We ran r2SCAN on HSE06 geometries on the Hg_C defect in C [Fd3̄m, #227] (charge 0, spin 1, about C2v symmetry, nucleus: C with 3 C at 1.49 to 1.50 Å and 1 Hg at 1.96 Å, with the most spin, mean of 2 alike) (remark: in a test radical the isotropic part was over 25% off the all-electron value) and found that its carbon-13 contact hyperfine coupling is 46.0 MHz and its anisotropic ¹³C HFC A_aniso (A∥ = A_iso + 2A_aniso) is 26.9 MHz. When lone Li adatom on a suspended 1H-MoS₂ sheet, one layer thick, strained 6% in biaxial tension, with two nearest S vacancies on opposite surfaces (where it lands, in a periodic sheet of 79 atoms) is calculated with r2SCAN+rVV10, the top filled electronic level, measured from the vacuum level on the side where the atom sits is -5.46 eV and the bottom empty electronic level, measured from the vacuum level on the side where the atom sits is -5.00 eV. When the reaction HF(g) → HF(surface, split or whole) on HF-modified GaN(0001) (1.0 HF adsorbed per nm², top Ga initially 75% NH₂-capped and 25% NH₃-capped) (1.05 nm² cell) is calculated with r2SCAN+rVV10 (remark: not checked against measurements; the polar slab has an unscreened field), the integral reaction energy at this coverage, averaged from zero coverage is -1.64 eV. When MoO₂Cl₂ on clean IrO₂(110) (coverage 0.83 per nm², intact) is calculated with vdW-DF2 (remark: the same calculation in r2SCAN+rVV10 missed its lab check; the thin slab distorts; at best metastable, as a reacted form is lower in r2SCAN+rVV10), the ΔE_ads (negative means binding) is -2.06 eV. When a near-interface O dangling-bond defect (O bonded to two Al) with additional H in a-Al₂O₃/monolayer WSe₂ (1.5 Å into the amorphous Al2O3 from interface 1) is calculated with r2SCAN+rVV10 (remark: one site in one model; a lower structure may be missing; not checked against measurements), the atomic H binding energy (positive if bound), E_F at the VBM of single-layer WSe₂ is 4.71 eV, the E_b relative to an isolated H atom (positive if bound), E_F at midgap of monolayer WSe₂ is 4.00 eV and the binding energy (positive if bound) relative to a free H atom, Fermi level at the CBM of monolayer WSe₂ is 3.30 eV. When gaseous BCl2(NiPr2) (name: dichloro(diisopropylamino)borane) is calculated with binary-encounter-Bethe (BEB) theory on G0W0 levels//ωB97X-D3(BJ) (remark: this method missed its lab check), the maximum total electron ionization cross section σ_max is 28.0 Å². When the aqueous redox couple [Cu(C₆H₅O₃)(H₂O)₄]⁺/[Cu(C₆H₅O₃)(H₂O)₂], written as [Cu(C₆H₅O₃)(H₂O)₄]⁺ + e⁻ ⇌ [Cu(C₆H₅O₃)(H₂O)₂] + 2 H₂O (ligand, in any protonation state: maltolate) is calculated with ωB97M-V/SMD//B3LYP-D4 with 12 explicit outer waters (remark: the method's mean absolute error on like measurements is 0.19 V), the standard reduction potential on the SHE scale is -0.11 V. When the surface reaction RhCl(PF₃)₂(ads) + Al(ads) → Rh(PF₃)₂(ads) + AlCl(ads) on Rh(100) is calculated with r2SCAN+rVV10//rev-vdW-DF2 (remark: the same calculation in rev-vdW-DF2 missed its lab check; a bond is so stretched that an adsorbate may be little more than its pieces; the barrier may be far too high, as the path may not begin at the reactant's lowest pose), the ΔE‡ from the separately adsorbed reactants is 0.63 eV. We ran rev-vdW-DF2 on the reaction NiCp(NO)* + H* → Ni(NO)* + CpH* on Ni-terminated δ-Ni2Si(100) (axes b < a < c) precovered with 7.6 H per nm² (1.05 nm² cell) (remark: this method missed its lab check on clean surfaces' barriers; the layer rearranges into a higher form than its reference, and a lower one may exist; the surface itself rearranges; the barrier may be too low, as DFT didn't follow the whole path; DFT didn't follow the whole path) and found that its ΔE‡ from the separately adsorbed reactants is 0.76 eV. We ran TASK on interstitial C near the interface of HfO2/SiO2 on Si(001) (model 2) (0.1 Å into the amorphous SiO2 from interface 3, the second interface of SiO2 with HfO2, bonded to 2 O + 1 Si at charge +2, bonded to 1 Hf + 1 O + 1 Si at charge -1) (remark: one site in one model; includes a wider rearrangement of the stack; not converged with the cell's size; the same calculation in HSE06 missed its lab check) and found that its +2/0 trap level above the silicon valence band edge is 0.13 eV. When an O atom (bonded to 1 In and 2 Ga at 1.84 to 2.36 Å) in amorphous ternary oxide containing indium and gallium in a mole ratio of 1 to 5 (defect-free, quenched sample 5) is calculated with DFT-r2SCAN (remark: such values missed their lab check; a learned potential made the glass), the oxygen-17 quadrupolar coupling C_Q is 4.04 MHz and the asymmetry η_Q of the quadrupole coupling tensor is 0.87. When the aqueous oxidation of the Si-Si bond of SiH(SiH3)2-SiH3 (a cluster model of silicon) by H2O2 (1 further explicit water, etchant at 1 mol/L, multistep oxidation) is calculated with LC-ωPBE-D3(BJ)/SMD//B3LYP-D4 (remark: this method missed its lab check; the change with temperature is unreliable), the per-bond log10 TST rate (rate in s⁻¹) for 1 M etchant at T = 80 °C is -10.7. When the decomposition of SiH₃CH₃* to SiH₂CH₃* + H* over silicon-terminated TaSi₂(101̄2) with preadsorbed fluorine (15.7 atoms/nm²) (1.53 nm² cell) is calculated with rev-vdW-DF2 (remark: the layer has a lower arrangement that the search missed; the surface itself rearranges; counts from the reactant's rearranged layer; the search may have missed a lower arrangement of the layer; may include a further rebuilding of the surface), the breaking Si-H bond distance at the TS is 1.90 Å, the magnitude of the TS imaginary frequency with the slab atoms held fixed is 162 cm-1, the q_ads(TS), net Bader charge is -0.10 e and the zero-point energy contribution to the forward activation barrier is -0.03 eV. When diffusion of carbon along a Σ7 (321)[1̄11] symmetrical tilt grain boundary in face-centered cubic gold is calculated with DFT-r2SCAN (remark: this method missed its lab check), the excess energy of C on a substitutional site over the most favorable C configuration there is 0.36 eV and the energy of C in the interstitial position above its ground-state configuration there is 0.00 eV. When the Si_Zr defect in B2 Zr1 [P6/mmm, #191] (rich limits set by the pure elements or spontaneous vacancies, ignoring other compounds) is calculated with optB86b-vdW on r2SCAN geometries (remark: not checked against measurements; may not be converged with the cell's size), the Si impurity formation energy in the Zr-rich limit, referenced to bulk Si is 6.03 eV and the Si impurity formation energy in the B-rich limit, referenced to bulk Si is 2.87 eV. We ran DFT-HSE06 on a Ga atom (bonded to 3 N at 1.86 to 1.91 Å; 1.3 Å from the defect's centre; 1.0 Å into the GaN from the interface at the Ga face (0001) of GaN) at a Ga dangling bond (backed by three N) with added Cl (charge +2; 0.1 Å into the amorphous SiO2 from the interface at the Ga face (0001) of GaN) in a stack of GaN/SiO₂ heterostructure formed on the polar surfaces of GaN (remark: one small model of the interface; the passivant doesn't stay bonded at the defect; the defect has rebonded away from its first site) and found that its q_IAO(Ga) in the ground state is 0.90 e. We ran HSE06 on r2SCAN+rVV10 geometries on Ca-Sn co-doped h-BN-like GaN (25% Ca, 25% Sn of cation sites), constrained to be planar (stress-free, one quasi-random Ga24Ca12Sn12N48 cell) (remark: this method missed its lab check) and found that its calculated band-gap energy (counting any defect levels) is 1.03 eV. When As-doped γ-InSe (space group R3m), 2% As on the Se sublattice, 3.4×10²⁰ cm⁻³ (bulk layered crystal, periodic array of neutral dopants, site beside 3 In (in its layer's lower half, along z), at the undoped r2SCAN+rVV10 lattice, site symmetry 3m, no spin-orbit coupling) is calculated with TASK on r2SCAN+rVV10 geometries (remark: not checked against measurements; another form is close in energy, and other methods may prefer it), the hole Fermi energy (E_v − E_F) with the acceptors replaced by host atoms and their holes compensated by jellium is 0.248 eV. When an O atom (in C9H17N2O3Zr; bonded to 2 O) of the adsorbed product of the step O-Zr(C5H5)(NMe2)2* + O3 → O-Zr(C5H5)(NMe2)(NMeCH2-OOOH)* (earlier: ZrCp(NMe2)3 binds at O-H and loses NMe2 as HNMe2) on ZrO₂(1̄11) (monoclinic, hydroxylated, bridging OH at 4.5 nm⁻²) (coverage 0.75 per nm²) is calculated with PBEsol ΔSCF on r2SCAN+rVV10 geometries (remark: its lab check passed, but had no case like this; the product may have lower forms; less sure, as electrons probably drifted into a level that the hole pulls down), the O 1s core-level binding energy (CLBE, from the surface's pre-adsorption vacuum level, aligned to one measured peak) is 539.33 eV and the O 1s CLS relative to the substrate component is 4.50 eV. When the ligand transfer F* + BBr3 → Br* + BFBr2, which hands Br to a top Li atom (originally bonded to 5 F) on LiF(100) (1.18 nm² cell) is calculated with HSE06-D3(BJ)//r2SCAN+rVV10 (remark: r2SCAN+rVV10 missed its lab check on barriers; a lower path may exist; the saddle may be that of another motion), the activation energy from the adsorbed state is 0.50 eV, the E_TS − E_separated reactants is -0.59 eV and the reverse barrier (from the adsorbed state) is 0.59 eV. When Al_Zn-V_Te in Te1 Zn1 (charge +1, Cs symmetry, local vibrational mode: the highest of 4) is calculated with RPBE at r2SCAN's lattice (remark: the structure may be metastable in r2SCAN), the vibrational wavenumber in the harmonic approximation using a cell with 64 sites and a single k point is 264 cm-1. We ran r2SCAN ΔSCF on Ca_Ga-Sn_Ga in β-Ga₂O₃ [C2/m, #12] (charge 0, on the Ga site with 6 O at 1.94 to 2.07 Å, atom: Ca with 6 O at 2.14 to 2.35 Å, part of the defect) (remark: such values missed their lab check, which had only other elements) and found that its Ca 2p core-level binding energy shift relative to substitutional Ca on the Ga site in charge state -1 is 0.44 eV, its initial-state contribution to the Ca 2p core-level shift relative to substitutional Ca on the Ga site in charge state -1 is 0.45 eV and its final-state component of the Ca 2p CLS (vs. Ca_Ga with q = -1) is -0.01 eV. When a C atom (in C6O5W; bonded to W, and to 2 Si and 2 Ti of the surface) of reacted W(CO)6 (split into C6O5W (on Si and Ti) and O (on Si and Ti)) on bare C54-TiSi2(001) (coverage 0.64 per nm²) is calculated with r2SCAN ΔSCF on r2SCAN+rVV10 geometries (remark: its lab check passed, but had no case like this; the thin slab distorts; the surface is metastable, as it has a lower form; other products may be lower), the C 1s binding energy (referenced to the Fermi level, calibrated to one measured line) is 282.72 eV. We ran r2SCAN+rVV10//rev-vdW-DF2 on Al(N(CH3)2)F adsorbed on Al-terminated Ni2Al3(10-11) (remark: the same calculation in rev-vdW-DF2 missed its lab check) and found that its formation energy w.r.t. Al(s) + CH₄(g) + NH₃(g) + HF(g) + H₂(g) is -1.35 eV.